Formula	Symmetry	System	Functional	Remark	Result
bare (100) face of TiN	-	reaction [C4H11O3Si]* + Ru(tmm)(CO)3 → [C4H11O3Si]Ru(tmm)(CO)2* + CO (Ru(tmm)(CO)3 = tricarbonyl(trimethylenemethane)ruthenium) at a full inhibitor layer of butyltrihydroxysilane (bound by Si(nBu)(OH)3 → SiC4H11O3* + ½ H2; 5.6 per nm²), 1.78 nm² slab cell, gas phase at 10 Pa	transition-state theory on r2SCAN+rVV10	not checked against measurements; from a constrained structure, not a true saddle; its electronic state is in doubt; with estimated vibrations	activation energy for reaction out of the adsorbed state from the Arrhenius equation at 250 °C 8.03 eV; log10 of the prefactor of the reaction from the adsorbed state in s⁻¹ at 250 °C 11.3; log10 k_fwd (k_fwd in s⁻¹, adsorbed reactant) at 250 °C -66.1
P21/c monoclinic phase of HfO2 with Gd dopants on 12.5% of cation sites and Nb co-dopants on 12.5%	-	fully relaxed, single Hf24Gd4Nb4O64 SQS	DFT-LDA	not checked against measurements	total energy difference with respect to the polar Pca2_1 polymorph -24.4 meV per formula unit
bare Ru(0001) versus amorphous HfO2 with 6.7 OH per nm²	-	initial uptake of tetrakis(dimethylamido)titanium with no inhibitor, precursor at 10 Pa	transition-state theory on rev-vdW-DF2//r2SCAN+rVV10 (no better than guessing on published processes)	this method missed its lab check on sticking probabilities; first steps on ideal surfaces, not a film's selectivity; one patch of a glass that a learned potential made; this approach missed its lab check on selectivity; uptake on Ru(0001) may be too high	decadic logarithm of the uptake rate ratio r(Ru(0001))/r(HfO2) at 150 °C 0.0; decadic logarithm of the uptake rate ratio r(Ru(0001))/r(HfO2) at 250 °C 0.0; decadic logarithm of the uptake rate ratio r(Ru(0001))/r(HfO2) at 350 °C 0.2
Co(0001) (clean surface)	-	tetrakis(dimethylamido)hafnium adsorbed on a full inhibitor layer of bis(dimethylamino)dimethylsilane (bound by SiMe2(NMe2)2 → SiC6H17N2* + ½ H2; 0.7 per nm²), 1.47 nm² slab cell, gas phase at 10 Pa	transition-state theory on optB88-vdW//r2SCAN+rVV10	not checked against measurements; the inhibitors move aside, over an unknown barrier; with estimated vibrations	lg θ_eq for molecular adsorption at 250 °C, with no reactions considered -0.9
otherwise clean AlN(11-20)	-	reaction H* + H* → H2(g) (recombinative desorption) at two bonded surface atoms (Al-H and N-H), 1.07 nm² cell	HSE06-D3(BJ)//r2SCAN+rVV10	not checked against measurements	reaction energy with products at infinite separation 0.99 eV; reaction energy, final state = products on the surface before desorption 0.72 eV; desorption energy E_des (gaseous product) 0.27 eV
a single Mo adatom on Mo(110) with Mn in a quarter of its top layer	-	-	transition-state theory on PBEsol	not checked against measurements; the added element's arrangement is assumed	single-path hopping rate in the most favorable direction at 25 °C 4.5e-07 s⁻¹; single-path hopping rate in the most favorable direction at 100 °C 0.0026 s⁻¹; single-path hopping rate in the most favorable direction at 250 °C 50 s⁻¹; single-path hopping rate in the most favorable direction at 400 °C 12000 s⁻¹
Pca2_1 HfO2:(Al,Ti) with 6.25% Al and 3.12% Ti on the cation sublattice and 1.56% charge-compensating V_O on the O sublattice	-	fully relaxed, single Hf29Al2TiO63 SQS	GGA-PBEsol	not checked against measurements	average high-frequency dielectric constant ε_∞ 5.09
Ru(0001) (clean surface)	-	tetrakis(dimethylamido)titanium adsorbed on a full inhibitor layer of butanethiol (bound by BuSH → C4H9S* + ½ H2; 5.7 per nm²), less one molecule per cell,, A = 1.57 nm² per cell	r2SCAN+rVV10	not checked against measurements	ΔE_ads for the molecularly adsorbed state (negative = stable) -0.63 eV
cubic Al2Lu	#227	native Lu interstitial (Lu_i), with one Al atom displaced off-site	PBEsol + defect scattering theory	not checked against measurements; less reliable, as a host atom has left its site	residual resistivity increase per at.% of defects, dilute limit 52.8 μΩ cm per at.%
a free-standing (11-20) film of 6 cation layers cut from α (corundum, R-3c) Al2O3	-	indexed on a 4.8 × 4.8 × 13.0 Å cell, with 5 H2O taken up on each face per 36 Å² cell	LDA on r2SCAN+rVV10 geometries	the same calculation in r2SCAN+rVV10 missed its lab check	surface formation energy (mean of both faces, relative to the crystal and free H2O at 0 K) -1.54 J/m^2; integral adsorption energy per H2O, starting from the uncovered film (negative for exothermic uptake) -1.752 eV
fcc Cu(111) / Pd3Si-terminated Fe2P-type Pd2Si(0001) junction	-	layers listed bottom to top, 7:1 commensurate supercell, up to 1.7% strain, close-packed directions misaligned by 10° between successive crystals	r2SCAN + Landauer transport	this method missed its lab check on sharp joins of pure metals; an idealized interface	Sharvin-corrected specific resistance 2.01 fΩ m²; mean electron reflectivity seen from the lower Cu 74.4 %; mean electron reflection probability for incidence from the upper Pd2Si 41.1 %; Landauer conductance divided by cross-sectional area 0.2873 ×10¹⁵ S/m²
bulk InAs (F-43m) in which 3.12% of the arsenic sites are occupied by carbon (impurity density 5.6×10²⁰ cm⁻³)	-	ordered neutral dopants, r2SCAN+rVV10 lattice parameters of the pristine host, spin-orbit coupling neglected	TASK on r2SCAN geometries	the same calculation in HSE06 missed its lab check	optical band gap widening of the undoped host with the same number of holes in the rigid-band model 0.365 eV; conductivity effective mass of the undoped host with the same number of holes in the rigid-band model 0.460 mₑ; unscreened plasmon energy of the undoped host at matched hole density in the rigid-band approximation (RBA) 1.29 eV
hydrogenated amorphous silicon carbide (SiC:H) with 42% H (modelled as Si40C44H60)	-	reaction Si-Si + HF → Si-F + H-Si of one molecule with one Si-Si bond, at one 2.47 Å bond picked for a low transition state, with the attacked Si bonded to 3 C and 1 Si, and the leaving Si to 3 C and 1 Si at angles of 101°, 110° and 119° to the bond	r2SCAN+rVV10	not checked against measurements; the glass is a bond-switching model	ΔE(free molecule + empty glass → pre-reaction complex) 0.18 eV
hexagonal gallium(III) nitride	-	Ca on the Ga site (Ca_Ga)	HSE06 hybrid DFT	a charge may not be stable; a lower state may be missing; not checked against measurements	PL band width W(300 K) for electron capture by the 0 state 0.46 eV
zinc-blende InSb	F-43m	interstitial B	HSE06 + a hydrogenic model with r2SCAN's band mass	an unsure finite-size correction; a lower state may be missing; spin-orbit coupling matters here, and is left out; this method missed its lab check	(+1/0) CTL above the VBM 0.36 eV; (+1/0) CTL below the CBM 0.00 eV
β-gallia	#12	Y on the Ga site (Y_Ga), neutral defect on the octahedrally coordinated Ga site, orientation-averaged	PBEsol (partly with r2SCAN force constants) + T-matrix and Boltzmann transport	the same calculation in r2SCAN missed its lab check	phonon thermal conductivity at room temperature and a defect density of 1 × 10¹⁷ cm⁻³ 17.0 W/m·K; 300 K lattice thermal conductivity at a defect density of 1E18 cm-3 16.9 W/m·K; lattice thermal conductivity κ_l (300 K, 1e19 defects/cm³) 16.4 W/m·K; κ_latt(300 K) at a defect concentration of 1×10²⁰ cm⁻³ 13.8 W/m·K; phonon heat conductivity for 1 × 10²¹ defects per cubic centimeter at room temperature 8.24 W/m·K